amorphous SiO2 with a surface OH density of 4.1 nm⁻², band of the C-C stretch of CH bonded to two C and Hf (one mode per cell) at the reacting site before the step O-H* + (O)2Hf(C5H5)(NMe2)* → (O)3Hf(C5H5)* + HNMe2 (earlier: HfCp(NMe2)3 binds at O-H and loses NMe2 as HNMe2, then the grafted group loses NMe2 as HNMe2 to another O-H), simulation cell of 1.5 nm² by r²SCAN+rVV10 (remark: not checked against measurements; one small patch, and a learned potential made the glass) => absolute IR intensity A per cell (E-field perpendicular to the surface) 2.8 km/mol